{"formula": "monoclinic AuNb", "sg": "P21/m", "xc": "HSE12+SOC", "calculated E_g [eV]": 0.00}
{"formula": "orthorhombic BaPb2", "sg": "Pnma", "xc": "MVS", "remark": "doubtful: the gap is so narrow that the bands may be crossed or inverted", "calculated E_g [eV]": 0.14}